Within r2SCAN, Ba4GeP (I41/amd, #141) is found to have a phosphorus 3p occupation number per atom of 4.9 and a P 3p-band center vs. E_F (occupied states) of -2.28 eV.